{"compound": "α-cristobalite SiO2(101) surface with 4.9 single silanol groups per nm²", "system": "band of the Si-O stretch of O bonded to Hf and Si (mixed with the Hf-O stretch of O bonded to Hf and Si; motion of the slab's own bonds; one mode per cell) at the reacting site after the step O-Hf(C5H5)(NMe2)2* → O-HfH(C5H5)(NMe2)* + MeN=CH2 (earlier: HfCp(NMe2)3 binds at O-H and loses NMe2 as HNMe2), 1.6 nm² cell", "method": "r2SCAN+rVV10", "remark": "the product may have lower forms", "⟨d⟩ of the stretching bonds [Å]": 1.606, "longitudinal Cartesian force constant between the bonded atoms [eV/Å²]": 26.3, "contribution of the assigned motion to the band [%]": 57}
{"compound": "otherwise H-covered Si(110)", "system": "band of the Si-H stretch of SiH bonded to three Si (2 modes per cell) at the reacting site before the step BH3(g) → BH2* + H* (at two bonded surface atoms (bare Si and bare Si)), 1.3 nm² cell", "method": "r2SCAN+rVV10", "⟨d⟩ of the stretching bonds [Å]": 1.496, "longitudinal Cartesian force constant between the bonded atoms [eV/Å²]": 15.7}